Electrons in AuIn5S8 (F-43m) was studied in r2SCAN + SOC (remark: The undoped crystal's own electrons and holes change the coefficient by 10 μV/K or more up to 10¹⁸ per cm³ at 300 K, up to 10¹⁹ at 600 K and up to 10¹⁹ at 900 K, and the second set's often at heavier doping and lower temperature too. Those values hang on the gap, and on giving electrons and holes the same relaxation time. r2SCAN usually makes a gap too narrow. HSE06 gives these bands a gap of 0.56 eV), where its S (300 K, doping 1e+18 cm⁻³) equals -107 μV K⁻¹, its S (300 K, doping 1e+19 cm⁻³) equals -73 μV K⁻¹ and its S (300 K, doping 1e+20 cm⁻³) equals -23 μV K⁻¹.
Mobile electrons in stannite HgCu2GeS4 was studied in r2SCAN + SOC (remark: The undoped crystal's own electrons and holes change the coefficient by 10 μV/K or more up to 10¹⁸ per cm³ at 600 K and up to 10¹⁹ at 900 K, and the second set's often at heavier doping and lower temperature too. Those values hang on the gap, and on giving electrons and holes the same relaxation time. r2SCAN usually makes a gap too narrow. HSE06 gives these bands a gap of 1.09 eV), where its S (300 K, doping 1e+18 cm⁻³) equals -197 μV K⁻¹, its S (300 K, doping 1e+19 cm⁻³) equals -72 μV K⁻¹ and its S (300 K, doping 1e+20 cm⁻³) equals -32 μV K⁻¹.
Electrons in GaAlP2 (R3m) was studied in r2SCAN + SOC, where its S (300 K, doping 1e+18 cm⁻³) equals -510 μV K⁻¹, its S (300 K, doping 1e+19 cm⁻³) equals -313 μV K⁻¹, its S (300 K, doping 1e+20 cm⁻³) equals -130 μV K⁻¹ and its S (300 K, doping 1e+21 cm⁻³) equals -43 μV K⁻¹.
Hole transport in Bi2GeSe4 (R3m, #160) was studied in HSE06 + SOC, where its S (300 K, doping 1e+18 cm⁻³) equals 68 μV K⁻¹, its S (300 K, doping 1e+19 cm⁻³) equals 129 μV K⁻¹, its S (300 K, doping 1e+20 cm⁻³) equals 91 μV K⁻¹ and its S (300 K, doping 1e+21 cm⁻³) equals 25 μV K⁻¹.
Within r2SCAN + SOC, hole transport in SrP2O6 (strontium metaphosphate) (P2_1/c, #14) (remark: The holes are so heavy that they may hop rather than move in bands, which the calculation assumes) is found to have a S (300 K, doping 1e+18 cm⁻³) of 742 μV K⁻¹, a S (300 K, doping 1e+19 cm⁻³) of 544 μV K⁻¹, a S (300 K, doping 1e+20 cm⁻³) of 346 μV K⁻¹ and a S (300 K, doping 1e+21 cm⁻³) of 154 μV K⁻¹.
Within r2SCAN + SOC, mobile electrons in SnCa4S5 (I4, #79) is found to have a S (300 K, doping 1e+18 cm⁻³) of -512 μV K⁻¹, a S (300 K, doping 1e+19 cm⁻³) of -316 μV K⁻¹, a S (300 K, doping 1e+20 cm⁻³) of -140 μV K⁻¹ and a S (300 K, doping 1e+21 cm⁻³) of -72 μV K⁻¹.
Hole transport in ErKO2 (R-3m, #166) was studied in HSE06, where its S (300 K, doping 1e+18 cm⁻³) equals 685 μV K⁻¹, its S (300 K, doping 1e+19 cm⁻³) equals 488 μV K⁻¹, its S (300 K, doping 1e+20 cm⁻³) equals 298 μV K⁻¹ and its S (300 K, doping 1e+21 cm⁻³) equals 153 μV K⁻¹.
Within HSE06 + SOC, electrons in GaAl2As3 (Cc) is found to have a S (300 K, doping 1e+18 cm⁻³) of -472 μV K⁻¹, a S (300 K, doping 1e+19 cm⁻³) of -277 μV K⁻¹, a S (300 K, doping 1e+20 cm⁻³) of -111 μV K⁻¹ and a S (300 K, doping 1e+21 cm⁻³) of -40 μV K⁻¹.
Within r2SCAN + SOC, mobile electrons in Hf(CN2)2 (hafnium carbodiimide) (Pbcn, #60) is found to have a S (300 K, doping 1e+18 cm⁻³) of -532 μV K⁻¹, a S (300 K, doping 1e+19 cm⁻³) of -336 μV K⁻¹, a S (300 K, doping 1e+20 cm⁻³) of -167 μV K⁻¹ and a S (300 K, doping 1e+21 cm⁻³) of -85 μV K⁻¹.
Mobile electrons in T-yttrium orthoniobate was studied in r2SCAN + SOC, where its S (300 K, doping 1e+18 cm⁻³) equals -735 μV K⁻¹, its S (300 K, doping 1e+19 cm⁻³) equals -536 μV K⁻¹, its S (300 K, doping 1e+20 cm⁻³) equals -338 μV K⁻¹ and its S (300 K, doping 1e+21 cm⁻³) equals -144 μV K⁻¹.
Within HSE06 + SOC, hole transport in ScLiCs2I6 (P-3m1, #164) is found to have a S (300 K, doping 1e+18 cm⁻³) of 574 μV K⁻¹, a S (300 K, doping 1e+19 cm⁻³) of 377 μV K⁻¹, a S (300 K, doping 1e+20 cm⁻³) of 196 μV K⁻¹ and a S (300 K, doping 1e+21 cm⁻³) of 83 μV K⁻¹.
Within r2SCAN + SOC, hole transport in MgBaO2 (P4/nmm, #129) is found to have a S (300 K, doping 1e+18 cm⁻³) of 776 μV K⁻¹, a S (300 K, doping 1e+19 cm⁻³) of 577 μV K⁻¹, a S (300 K, doping 1e+20 cm⁻³) of 379 μV K⁻¹ and a S (300 K, doping 1e+21 cm⁻³) of 181 μV K⁻¹.